First-principles data

Q: What does r²SCAN give for an O atom (bonded to 2 In and 2 Zn; 2.95 Å from the defect) at interstitial H (charge +1; as a hydroxyl; nearest metals Ga at 2.4 Å, Zn at 2.5 Å, Zn at 2.7 Å, Zn at 2.8 Å and Ga at 3.0 Å) in amorphous InGaZnO4 (remark: not checked against measurements; a learned potential made the glass; without the cell's charged background, about 0.2 eV higher per unit of positive charge; with the core hole its sign may differ)?
A: The initial-state O 1s core-level binding energy shift relative to the O average in the defect-free film is -0.26 eV and the O 1s binding energy shift without final-state effects, relative to the same atom in the absence of the defect is 0.02 eV.